Task: estimate the r²SCAN+rVV10 result for β-diniobium nitride.
Answer: average volume per atom 13.4 Å^3/atom